- NbSiTe in P4/nmm: r2SCAN+rVV10 volume-normalized absorption cross section of a small nanosphere in water (400–700 nm) 9.4 μm²/μm³, volume-normalized absorption cross section of a small nanosphere in water (700–1350 nm) 7.1 μm²/μm³
- Cu5PtZn6 in Immm, No. 71: r2SCAN volume-normalized absorption cross section of a small nanosphere in water (400–700 nm) 27 μm²/μm³, volume-normalized absorption cross section of a small nanosphere in water (700–1350 nm) 0.99 μm²/μm³